DFT results

Crystal	Symmetry	Case	Method	Remark	Result
HfWN₂	P-6m2	neutral V_{Hf}, 36-atom cell, μi = μi(pure element)	MACE-MPA-0 (machine-learned potential)	-	formation enthalpy -0.1 eV
Bi₂Se₃ (dibismuth triselenide)	Pnma	(100)-oriented surface, 5.8 Å slab	DFT (PBE)	doubtful: it includes the strain energy of another functional's geometry	surface energy per unit area 0.0 J/m²
ordered Sc₀.₂₅In₀.₂₅Al₀.₅N	P3m1	-	DFT (PBEsol)	-	computed maximum gap around the Fermi energy 1.558 eV; computed ε(lowest unoccupied) − ε(highest occupied) 1.558 eV
Li₄BaNaSi₂	Pmm2	Ga_{Li} (site 2 of 2), dopant: Ga, 25%	DFT (r2SCAN)	-	density of states within about 0.4 eV of the Fermi energy 0.248 states/eV per atom